DFT results

| compound | symmetry | functional | remark | minimum optical phonon frequency ω_min at the Γ point (imaginary modes negative) [cm⁻¹] |
|---|---|---|---|---|
| Co4PtNi3 | R3m, #160 | EAM (force field) | - | 41.00 |
| Fe2Ni7 | P-31m, #162 | PET-OMat-S (machine-learned potential) | - | 122.2 |
| half-Heusler NbCoGe | - | SevenNet-0 (machine-learned potential) | - | 148.8 |
| Nb3WMo8 | Immm, #71 | MACE-MPA-0 (machine-learned potential) | - | 134.3 |
| TiSnS4 | P21/c | LDA | - | 68.94 |
| YPt2Ge2 | P4/nmm, #129 | SevenNet-l3i5 (machine-learned potential) | doubtful: it relaxed to a cell whose proportions differ from the given one's by over 8% | 39.04 |
| PtCu5 | P2/m | PET-OMAD-S (machine-learned potential) | - | 74.87 |
| IrGaAl4 | I41/amd, #141 | PBEsol | - | 108.0 |
| WRu3 | I4/mmm | MACE-MPA-0 (machine-learned potential) | - | 94.91 |
| Sc5RuAl4 | P4/mmm, #123 | PBEsol | - | 87.12 |
| Zr5Ru4Ni | P4/mmm, #123 | PBEsol | - | 51.12 |
| In3B2PAs4 | Imm2, #44 | PET-OMat-S (machine-learned potential) | - | 29.54 |
| aluminum orthoniobate | I41md, #109 | SevenNet-0 (machine-learned potential) | - | 125.8 |
| Mg4RhCu | I422 | PET-MAD-S 1.6 (machine-learned potential) | - | 107.8 |
| Co4Pt | I4/m, #87 | PET-OMat-S (machine-learned potential) | - | 145.9 |
| V2CoNiSi2 | R-3m, #166 | PET-OMat-S (machine-learned potential) | doubtful: it relaxed to a cell whose proportions differ from the given one's by over 8% | 148.5 |
| Co7Ga3 | C2/m, #12 | PBEsol | - | 99.11 |
| Ta5Ru6Ni | Immm, #71 | PBEsol | - | 57.18 |
| Hf4NiGe | I422, #97 | PBEsol | - | 49.58 |
| CaPdBN | P4/nmm, #129 | PBEsol | - | 117.8 |
| Ti3Ir2In3 | P-62m, #189 | PBEsol | - | 77.15 |
| ordered Sr0.8Ca0.2O | I4/m, #87 | rigid-ion Morse (force field) | - | 126.1 |
| FeCoNi4 | Pmm2, #25 | MEAM (force field) | - | 109.4 |
| CoAuAgSn2 | P3m1, #156 | PBEsol | - | 72.50 |
| YNbIr2Sb2 | Pmn21, #31 | PET-MAD-S 1.6+D3(BJ) (machine-learned potential) | - | 60.02 |
| SrRh2O6 | P-31m, #162 | MACE-MPA-0 (machine-learned potential) | - | 90.66 |
| CaNiSb2 | P4/nmm, #129 | SevenNet-0 (machine-learned potential) | - | -58.14 |
| Ta4Mo | I4/m, #87 | PET-OMAD-S (machine-learned potential) | - | 103.2 |
| Ga2TeSe | Pnma | rVV10 | - | 14.64 |
| Ag5Se2S | Imm2 | PET-OMAD-S (machine-learned potential) | - | 26.15 |
| HfTiNiSi3 | Amm2 | MACE-MPA-0 (machine-learned potential) | - | 101.8 |
| Ba3Ag7In2 | R-3m | PET-OMat-S (machine-learned potential) | - | 34.03 |